r2SCAN+rVV10 predicts that HfCp2Me2 adsorbed on bare θ-TaN(0001), ending in Ta (intact molecule, surface coverage 1.12 nm^-2) (remark: partly dissociated, with a bond stretched by over 18%; the surface is metastable, as it has a lower form; at best metastable, as a reacted form is lower in r2SCAN+rVV10) has a shortest bond from adsorbate C to surface Ta of 2.13 Å, a shortest bond from adsorbate H to surface Ta of 2.17 Å, a maximum change in Hf–C bond length upon adsorption of 0.807 Å, a largest Δd(C-C) on adsorption of 0.156 Å and a maximum change in C–H bond length upon adsorption of 0.051 Å.